DFT results

| Compound | Method | Relative energy vs. the I-4m2 polymorph [meV/atom] |
|---|---|---|
| 2H-SiGe | DFT-r2SCAN | -417.7 |